## B(01-12) (R-3m)/Al2O3(01-12) (R-3c) junction
r²SCAN+rVV10 results
work of separation: 2.75 J/m²
shortest distance across: 1.48 Å
interface dipole: 2.04 eV